Calculations on near-interface N_O plus F in an a-SiO$_2$/a-InGaZnO$_4$ stack (3.0 Å into the amorphous InGaZnO4 from interface 1) with r²SCAN (remark: one site in one model; a metastable level in HSE06; the glass itself may hold the carrier; includes a wider rearrangement of the stack; an unsure charge correction; its depth differs with its charge; the same calculation in HSE06 missed its lab check) yield a +6/+5 CTL referenced to the VBM of amorphous InGaZnO$_4$ of 0.68 eV, a +3/+2 CTL referenced to the VBM of amorphous InGaZnO$_4$ of 1.05 eV and a +2/+1 CTL referenced to the VBM of amorphous InGaZnO$_4$ of 1.27 eV.